Simulation summary

r2SCAN+SOC gives NH₄N₅ (space group Pcca, #54) a spin-orbit-induced spin splitting in the valence band of 0.00 meV, a spin-splitting parameter α of the valence band of 0.00 eV Å, a spin splitting of the conduction band of 0.00 meV and a conduction-band spin-splitting coefficient α of 0.00 eV Å.

r²SCAN gives AgZnAl₆ (space group Amm2, #38) a resistivity × MFP, worst axis of 8.29 ×10⁻¹⁶ Ω m².